Calculated properties

Within PBEsol, the zirconium nickel germanide ZrNi<sub>2</sub>Ge (P6<sub>3</sub>/mmc) is found to have an elastic constant C33 of 287.5 GPa, an elastic constant C44 of 83.02 GPa, a Poisson's ratio (Hill average) of 0.296, a longitudinal speed of sound in a polycrystal of 5.929 km/s, a transverse speed of sound in a polycrystal of 3.190 km/s and an elastic Debye temperature of 439.7 K. Within PBEsol, the zirconium tantalum arsenide ZrTaAs<sub>2</sub> (P-6m2) is found to have an elastic constant C33 of 218.3 GPa, an elastic constant C44 of 131.1 GPa, a Poisson's ratio (Hill average) of 0.306, a longitudinal speed of sound in a polycrystal of 5.037 km/s, a transverse speed of sound in a polycrystal of 2.663 km/s and an elastic Debye temperature of 334.0 K. Within PBEsol, La<sub>2</sub>PtGa intermetallic (P4/mmm) is found to have an elastic constant C33 of 79.05 GPa, an elastic constant C44 of 20.37 GPa, a Drude plasma energy (mean over directions) of 4.101 eV, a Drude plasma energy (in the basal plane) of 4.066 eV, a Drude plasma energy (along c) of 4.170 eV and a resistivity times mean free path, ρλ (mean over directions) of 15.76 10⁻¹⁶ Ω m². the lutetium copper gallium sulfide LuCu<sub>2</sub>GaS<sub>4</sub> (I-4) was studied in PBEsol, where its elastic constant C33 equals 108.8 GPa, its elastic constant C44 equals 19.33 GPa, its Poisson's ratio (Hill average) equals 0.397, its longitudinal speed of sound in a polycrystal equals 4.460 km/s, its transverse speed of sound in a polycrystal equals 1.844 km/s and its elastic Debye temperature equals 229.3 K. Within HSE12, V<sub>4</sub>GaGeC<sub>2</sub> (P-6m2) is found to have an elastic constant C33 of 336.2 GPa, an elastic constant C44 of 185.8 GPa, a Poisson's ratio (Hill average) of 0.250, a longitudinal speed of sound in a polycrystal of 7.489 km/s, a transverse speed of sound in a polycrystal of 4.325 km/s and an elastic Debye temperature of 634.3 K. Within HSE06, the rubidium potassium calcium hydride RbKCaH<sub>4</sub> (I4mm) is found to have an elastic constant C33 of 36.89 GPa, an elastic constant C44 of 12.14 GPa, a Poisson's ratio (Hill average) of 0.210, a longitudinal speed of sound in a polycrystal of 4.397 km/s, a transverse speed of sound in a polycrystal of 2.664 km/s and an elastic Debye temperature of 319.9 K. Ta<sub>4</sub>NiAl intermetallic (I422) was studied in PBEsol, where its elastic constant C33 equals 296.3 GPa, its elastic constant C44 equals 32.03 GPa, its Drude plasma energy (mean over directions) equals 3.228 eV, its Drude plasma energy (in the basal plane) equals 3.170 eV, its Drude plasma energy (along c) equals 3.343 eV and its resistivity times mean free path, ρλ (mean over directions) equals 11.42 10⁻¹⁶ Ω m². Within LDA, Ir<sub>2</sub>ZnGa intermetallic (P4/mmm) is found to have an elastic constant C33 of 396.5 GPa, an elastic constant C44 of 127.0 GPa, a Poisson's ratio (Hill average) of 0.310, a longitudinal speed of sound in a polycrystal of 5.060 km/s, a transverse speed of sound in a polycrystal of 2.655 km/s and an elastic Debye temperature of 373.4 K. Pd<sub>6</sub>Au<sub>2</sub>CdAg<sub>3</sub> intermetallic (I4mm) was studied in PBEsol, where its elastic constant C33 equals 192.2 GPa, its elastic constant C44 equals 79.52 GPa, its Poisson's ratio (Hill average) equals 0.375, its longitudinal speed of sound in a polycrystal equals 4.153 km/s, its transverse speed of sound in a polycrystal equals 1.859 km/s and its elastic Debye temperature equals 249.2 K. Y3AsS2 (P-3m1) was studied in PBEsol, where its elastic constant C33 equals 143.6 GPa, its elastic constant C44 equals 81.33 GPa, its Drude plasma energy (mean over directions) equals 4.903 eV, its Drude plasma energy (in the basal plane) equals 5.064 eV, its Drude plasma energy (along c) equals 4.565 eV and its resistivity times mean free path, ρλ (mean over directions) equals 15.89 10⁻¹⁶ Ω m². Within rVV10, Si2SeS3 (P-3m1) is found to have an elastic constant C33 of 36.83 GPa, an elastic constant C44 of 9.26 GPa, a highest zone-centre vibration of the computed cell of 515.8 cm⁻¹, an energy of mixing from SiS2 and SiSe2 in the P-3m1 structure of 12.39 meV/atom and a Poisson's ratio (Hill average) of 0.239. Within PBEsol, CuAg<sub>2</sub>Pd intermetallic (I4/mmm) is found to have an elastic constant C33 of 180.2 GPa, an elastic constant C44 of 66.19 GPa, a Poisson's ratio (Hill average) of 0.376, a longitudinal speed of sound in a polycrystal of 4.314 km/s, a transverse speed of sound in a polycrystal of 1.922 km/s and an elastic Debye temperature of 262.8 K. Ba<sub>2</sub>CuO<sub>2</sub>I (R-3m) was studied in PBEsol, where its elastic constant C33 equals 66.46 GPa, its elastic constant C44 equals 13.74 GPa, its Poisson's ratio (Hill average) equals 0.349, its longitudinal speed of sound in a polycrystal equals 3.511 km/s, its transverse speed of sound in a polycrystal equals 1.692 km/s and its elastic Debye temperature equals 189.2 K. the tin telluride Sn<sub>4</sub>Te<sub>5</sub> (I4/m) was studied in r2SCAN, where its elastic constant C33 equals 77.44 GPa, its elastic constant C44 equals 9.35 GPa, its Poisson's ratio (Hill average) equals 0.325, its longitudinal speed of sound in a polycrystal equals 2.945 km/s, its transverse speed of sound in a polycrystal equals 1.501 km/s and its elastic Debye temperature equals 156.1 K. CaZnGa<sub>2</sub>Al intermetallic (I-4m2) was studied in PBEsol, where its elastic constant C33 equals 157.6 GPa, its elastic constant C44 equals 55.40 GPa, its Poisson's ratio (Hill average) equals 0.197, its longitudinal speed of sound in a polycrystal equals 5.292 km/s, its transverse speed of sound in a polycrystal equals 3.251 km/s and its elastic Debye temperature equals 402.0 K. the barium calcium zinc germanide BaCaZn<sub>2</sub>Ge<sub>2</sub> (P-3m1) was studied in PBEsol, where its elastic constant C33 equals 49.60 GPa, its elastic constant C44 equals 38.34 GPa, its Drude plasma energy (mean over directions) equals 1.866 eV, its Drude plasma energy (in the basal plane) equals 2.129 eV, its resistivity times mean free path, ρλ (mean over directions) equals 62.27 10⁻¹⁶ Ω m² and its resistivity times mean free path, ρλ (in the basal plane) equals 49.86 10⁻¹⁶ Ω m². Within HSE06, W2GaC (P63/mmc) is found to have an elastic constant C33 of 349.9 GPa, an elastic constant C44 of 144.8 GPa, a Poisson's ratio (Hill average) of 0.298, a longitudinal speed of sound in a polycrystal of 5.156 km/s, a transverse speed of sound in a polycrystal of 2.768 km/s and an elastic Debye temperature of 389.7 K. TiZnSb (P4/nmm) was studied in PBEsol, where its elastic constant C33 equals 109.1 GPa, its elastic constant C44 equals 23.96 GPa, its Drude plasma energy (mean over directions) equals 4.224 eV, its Drude plasma energy (in the basal plane) equals 4.458 eV, its Drude plasma energy (along c) equals 3.711 eV and its resistivity times mean free path, ρλ (mean over directions) equals 10.45 10⁻¹⁶ Ω m². Within PBEsol, the titanium molybdenum carbide Ti<sub>2</sub>Mo<sub>2</sub>C<sub>3</sub> (I4/mmm) is found to have an elastic constant C33 of 474.1 GPa, an elastic constant C44 of 125.4 GPa, a Poisson's ratio (Hill average) of 0.255, a longitudinal speed of sound in a polycrystal of 8.294 km/s, a transverse speed of sound in a polycrystal of 4.754 km/s and an elastic Debye temperature of 701.7 K. Within PBEsol, the rubidium palladium hydride RbPdH<sub>3</sub> (P6<sub>3</sub>/mmc) is found to have an elastic constant C33 of 171.9 GPa, an elastic constant C44 of 4.31 GPa and a Poisson's ratio (Hill average) of 0.297. Ba<sub>2</sub>NF (R-3m) was studied in PBEsol, where its elastic constant C33 equals 74.49 GPa, its elastic constant C44 equals 22.92 GPa, its Poisson's ratio (Hill average) equals 0.296, its longitudinal speed of sound in a polycrystal equals 3.900 km/s, its transverse speed of sound in a polycrystal equals 2.099 km/s and its elastic Debye temperature equals 247.1 K. Within PBEsol, LaScNi<sub>4</sub>In<sub>2</sub> intermetallic (P-6m2) is found to have an elastic constant C33 of 118.2 GPa, an elastic constant C44 of 34.67 GPa, a Poisson's ratio (Hill average) of 0.345, a longitudinal speed of sound in a polycrystal of 4.280 km/s, a transverse speed of sound in a polycrystal of 2.082 km/s and an elastic Debye temperature of 269.8 K. Within PBEsol, CaGeSeO<sub>6</sub> (P312) is found to have an elastic constant C33 of 145.1 GPa, an elastic constant C44 of 49.15 GPa, a Poisson's ratio (Hill average) of 0.276, a longitudinal speed of sound in a polycrystal of 6.730 km/s, a transverse speed of sound in a polycrystal of 3.746 km/s and an elastic Debye temperature of 548.4 K. Within rVV10, ZrTi<sub>2</sub>SSe<sub>5</sub> (P3m1) is found to have an elastic constant C33 of 44.77 GPa, an elastic constant C44 of 12.39 GPa and a Poisson's ratio (Hill average) of 0.242.